DFT results

* Si: the Si(001) surface with 1 P and 2 H added, and 2 Si removed, structure 3b0d3c: PBEsol energy change from the start -0.08 eV
* HfO2: the (−111) surface of monoclinic HfO2 with 2 F and 1 H added, structure 578a79: PBEsol energy change from the start -1.76 eV
* Ge: germanium with 2 O and 1 Si added, structure 145326: PBEsol energy change from the start -1.77 eV
* SiC: 4H-SiC with 1 B, 2 C and 1 O added, and 1 Si removed, in charge state −1, structure 9d89a3: PBEsol energy change from the start -0.06 eV
* AlN: AlN with 1 C and 2 O added, and 2 N removed, structure 9aacb7: PBEsol energy change from the start -0.40 eV
* SiO2: α-quartz with 1 Al and 1 H added, and 2 O and 1 Si removed, in charge state +2, structure 410ee8: PBEsol energy change from the start -0.59 eV